First-principles data

Crystal; Functional; Remark; Result
cubic HoTl (110) with a B2 HoHg (110) overlayer; r2SCAN+rVV10; -; "work of separation 2.26 J/m²; shortest distance across 3.17 Å; contact potential 0.02 eV"
tetragonal K2MgH4 (001) with a cubic IrP3 (100) overlayer; r2SCAN+rVV10; -; "work of separation 0.85 J/m²; shortest distance across 1.43 Å; interface dipole 2.63 eV"
tetragonal MgAs4 (101) with a hexagonal SrAgP (10-12) overlayer; r2SCAN+rVV10; -; "work of separation 1.18 J/m²; shortest distance across 2.36 Å; interface dipole -1.25 eV"
tetragonal ZnGeAs2 (100) with a monoclinic Al2O3 (100) overlayer; r2SCAN+rVV10; -; "work of separation 0.35 J/m²; shortest distance across 2.25 Å; interface dipole -0.59 eV"
half-Heusler YNiSb (110) with a cubic Cu3Au (110) overlayer; r2SCAN+rVV10; this method failed a lab check: work of separation; work of separation 2.51 J/m²
Fm-3m ZrN(100) on I41/amd Mg2NF(001); r2SCAN+rVV10; this method failed a lab check: work of separation; work of separation 0.81 J/m²
face-centered cubic Al (100) with a monoclinic Nb2Se (001) overlayer; r2SCAN+rVV10; -; "work of separation 1.41 J/m²; shortest distance across 2.78 Å; contact potential -0.75 eV"
P63/mmc AuSn(10-11) on P4/nmm LaOBr(001); r2SCAN+rVV10; this method failed a lab check: work of separation; work of separation 0.37 J/m²
rock-salt NbN (100) with a body-centered cubic W (100) overlayer; r2SCAN+rVV10; -; "work of separation 6.63 J/m²; shortest distance across 2.11 Å; contact potential 0.94 eV"
I-42d AgAlSe2(110) on P-4m2 AlInP2(100) [zincblende (110)], fit 2; r2SCAN+rVV10; -; "work of separation 0.64 J/m²; shortest distance across 2.30 Å; interface dipole 0.09 eV"
orthorhombic CsPbBr3 (010) with a body-centered cubic Nb (110) overlayer; r2SCAN+rVV10; this method failed a lab check: work of separation; work of separation 1.67 J/m²
Re (0001)–Nb2O5 (110) (B-type pentoxide structure) interface; r2SCAN+rVV10; this method failed a lab check: a work of adhesion's change between two substrates; "work of separation 1.59 J/m²; work of adhesion (at most twice the metal's surface energy) 1.59 J/m²; contact angle 120 degrees"